Crystal, Space group, System, Functional, Result
C18H10Cl8CuF4N2S2, "P-1, No. 2", -, r2SCAN+rVV10 shifted to the HSE06 gap, n(589 nm) at 35° from c 1.74; 589 nm refractive index along an indicatrix axis inclined at 17° to b 1.78; refractive index at 589 nm for light polarized at 59° to a 1.90
Sr4Al6MoO16, I-4m2, -, r2SCAN + SOC, SOC-induced valence-band spin splitting 0.00 meV; spin splitting ΔCB 0.00 meV
Tl3Ce3US8, "R-3m, No. 166", -, r2SCAN+rVV10, spin splitting between the valence band edges 1.21 eV; spin splitting between the conduction band edges 0.76 eV
Cs3Ca2PuCl9, "P-3m1, No. 164", -, r2SCAN+U, Cl 3p electron count per atom (filled states) 5.7; occupied Cl 3p band centre relative to the VBM -5.80 eV
LaCuZn2Al, Imm2, -, r²SCAN, mean Bader charge on lanthanum atoms 1.51 e; mean Bader charge on copper atoms -1.15 e; mean Bader charge on zinc atoms -0.57 e; mean Bader charge on aluminum atoms 0.78 e
CdZnSn2As4, "I-4, No. 82", -, r2SCAN+rVV10, elastic stiffness constant C11 86.5 GPa; elastic stiffness constant C12 48.0 GPa; elastic stiffness constant C13 48.3 GPa; elastic stiffness constant C33 87.4 GPa; elastic stiffness constant C44 40.4 GPa; elastic stiffness constant C66 39.8 GPa
C6H3F3, "C2/c, No. 15", -, r2SCAN+rVV10, ρ 1.74 g/cm^3
Ba4RhSn, "C2/c, No. 15", -, r²SCAN, Ba 5p electron count per atom (filled states) 6.0; occupied Ba 5p band center relative to the Fermi level -14.30 eV; Rh 4d electron count per atom (filled states) 9.0; occupied Rh 4d band center relative to the Fermi level -1.87 eV; Sn 5s electron count per atom (filled states) 1.7; occupied Sn 5s band center relative to the Fermi level -6.60 eV
sulvanite-type Cu3VTe4, -, -, HSE06, calculated E_gap 1.10 eV
GaGeSb, "P-3m1, No. 164", -, r2SCAN+rVV10, Ga 4s electron count per atom (filled states) 1.1; occupied Ga 4s band center relative to the Fermi level -6.90 eV; Ga 4p electron count per atom (filled states) 2.1; occupied Ga 4p band center relative to the Fermi level -3.54 eV; Ge 4s electron count per atom (filled states) 1.4; occupied Ge 4s band center relative to the Fermi level -9.28 eV
YNi3Zn9, "C2/m, No. 12", -, r²SCAN, B0 117 GPa
Fe2Sc3B2N3, I4/mmm, -, r²SCAN, Fe 3d electron count per atom (filled states) 6.8; occupied Fe 3d band center relative to the Fermi level -2.55 eV; Sc 3d electron count per atom (filled states) 1.5; occupied Sc 3d band center relative to the Fermi level -3.66 eV; B 2p electron count per atom (filled states) 2.4; occupied B 2p band center relative to the Fermi level -4.61 eV
YPd6Ga, "P4/mmm, No. 123", -, r²SCAN, nearest-neighbour bond length d(Pd–Ga) 2.71 angstrom; minimum Pd–Pd interatomic distance 2.71 angstrom; nearest-neighbour bond length d(Y–Pd) 2.86 angstrom
CsLiPuBr5, "C2/c, No. 15", -, r2SCAN+rVV10 shifted to the HSE06 gap, refractive index in the long-wavelength limit 1.68; high-frequency dielectric constant ε∞ 2.83; n(589 nm) 1.71; static electronic birefringence 0.017; optical birefringence at 589 nm 0.016; V-number 37
Sr5Cu2O8, "I4/mmm, No. 139", -, r²SCAN, band gap pressure coefficient 12.0 meV/GPa; calculated hydrostatic deformation potential of the gap (dE_g/dlnV) -1.27 eV; calculated hydrostatic deformation potential of the lowest direct gap (dE/d ln V) -1.27 eV; B 106 GPa
Y8SbP3Te4, R-3m, 121Sb Mössbauer spectrum, r2SCAN+rVV10, antimony isomer shift referenced to InSb 1.65 mm/s; quadrupolar coupling constant at the Sb nucleus -0.42 mm/s; EFG Vzz (Sb) 0.95 ×10²¹ V/m²; Sb quadrupolar asymmetry parameter ηQ 0.00